{"compound": "La3Ag3Bi4", "space_group": "I-43d", "method": "r2SCAN+rVV10", "electron effective mass [m0]": 0.35}
{"compound": "C12H44Cl12In2N6O4", "space_group": "P-1", "method": "r2SCAN+rVV10", "Cl 3p orbital occupancy per atom": 5.6, "DOS-weighted average of E − E_VBM over occupied Cl 3p states [eV]": -0.80}
{"compound": "BaPr2ZnO5", "space_group": "I4/mcm", "method": "r2SCAN shifted to the HSE06 gap", "RI (long-wavelength limit)": 2.04, "high-frequency relative permittivity": 4.15, "RI at 589 nm": 2.08, "long-wavelength birefringence": 0.018, "birefringence value (Δn) at λ = 589 nm": 0.020, "Abbe number": 37}
{"compound": "CaV4O10", "space_group": "Pmm2", "method": "r2SCAN+U", "band gap pressure coefficient [meV/GPa]": -27.4, "calculated V(dE_g/dV) [eV]": 1.14, "calculated a_V (lowest direct gap) [eV]": 1.00, "d ln M/d ln V": 0.22, "bulk modulus [GPa]": 41.7}